Computed values

DFT (r2SCAN) run on La₂Pd₃AuAs₄ [P-4m2] finished: D(E) averaged from about 0.4 eV below to about 0.4 eV above EF = 0.354 states/eV per atom
DFT (PBEsol) run on AuAg₅ [P-62m], point defect Zn_Ag (next to 9 Ag and 3 Au), 1 in 30 (remark: doubtful) finished: D(E) averaged from about 0.4 eV below to about 0.4 eV above EF = 0.292 states/eV per atom
DFT (LDA) run on Nb₂Co₃Al [P6₃/mmc] finished: D(E) averaged from about 0.4 eV below to about 0.4 eV above EF = 1.306 states/eV per atom
r²SCAN+rVV10 run on Mn₃Fe₄Co [C2/m], neutral point defect Hᵢ, 32-atom cell (remark: doubtful: the cell may not be fully relaxed) finished: D(E) averaged from about 0.4 eV below to about 0.4 eV above EF = 0.801 states/eV per atom, spin polarization near the Fermi level = -42.54 %, net μ_spin per cell = 90.34 μB, largest on-site spin moment = 3.503 μB
DFT (r2SCAN) run on Sn₅Ge₇ [Cm], point defect Si_Ge (site 2 of 7), 7.14% Si finished: D(E) averaged from about 0.4 eV below to about 0.4 eV above EF = 0.067 states/eV per atom
hybrid DFT (HSE06) run on TiPt₂Ga [Pmmn], neutral point defect Ga_Ti, 32-atom cell finished: D(E) averaged from about 0.4 eV below to about 0.4 eV above EF = 0.387 states/eV per atom
DFT (PBEsol) run on Ag₈In₂Ga [C2/m] finished: D(E) averaged from about 0.4 eV below to about 0.4 eV above EF = 0.274 states/eV per atom, mixing energy relative to Ag₈In₃ and Ag₈Ga₃ in the C2/m structure = 4.832 meV per atom
HSEsol run on Ca₂Mg₃Au₂Ga [Cm], neutral point defect Vac_Mg (next to 3 Au, 5 Ca and 4 Mg), 48-atom cell finished: D(E) averaged from about 0.4 eV below to about 0.4 eV above EF = 0.408 states/eV per atom